First-principles data

compound & symmetry & functional & result \\
\hline
CdSiTe3 & C2/m, No. 12 & G0W0 from r2SCAN (with r2SCAN's spin-orbit coupling added) & computed lowest direct G₀W₀ quasiparticle gap including SOC 0.96 eV; computed ΔE_g (direct minus fundamental, SOC-corrected G0W0) 0.00 eV \\
OsInGa2 & P42/mnm, No. 136 & r2SCAN+rVV10 & shear modulus μ 71 GPa; Young's modulus 179 GPa \\